DFT results

Fe-Ru-Co-Ni compound Fe3RuCoNi2 in No. 38
functional: r2SCAN meta-GGA
remark: doubtful: the cell and its end members may not have kept one structure
formation energy referenced to the Fmm2 phases of Fe4CoNi2 and Ru4CoNi2: 2.484 meV per atom